DFT results

low-density a-InGaZnO4 (ρ = 5.53 g/cm³), In atom (neighbours O at 2.07, 2.08, 2.14, 2.17, 2.28 and 2.35 Å; nearest metal Zn at 2.90 Å; 3.81 Å from the defect) at interstitial H (charge 0; as H on metal; nearest metals Zn at 1.8 Å, In at 2.2 Å, In at 3.0 Å, Zn at 3.1 Å and Zn at 3.3 Å)
functional: HSE06 on r²SCAN geometries
remark: a learned potential made the glass; the structure isn't a minimum in HSE06; this method's Ga and In couplings were 30 to 70% too small in two measured radicals; the isotropic part lacks core polarization; this form is never the stable one in HSE06
isotropic hyperfine parameter a for In-115: -56.1 MHz
¹¹⁵In hyperfine coupling tensor principal component (smallest in magnitude): -53.9 MHz
second-strongest principal hyperfine coupling to the indium-115 nucleus: -57.0 MHz
largest-magnitude principal value of the ¹¹⁵In hyperfine tensor: -57.4 MHz